{"compound": "CsCaCuF6", "space_group": "Imma", "method": "r²SCAN shifted to the HSE06 gap", "lowest photon energy with direct absorption coefficient α_dir ≥ 1 μm⁻¹ [eV]": 3.78, "calculated blueshift of the absorption onset from the bandgap [eV]": 0.01, "lowest photon energy with direct absorption coefficient α_dir ≥ 10 μm⁻¹ [eV]": 4.25, "direct optical absorption coefficient α at λ = 589 nm [per μm]": 0.00, "theoretical maximum power conversion efficiency of a 0.5 μm thick solar cell from direct absorption [%]": 0.3}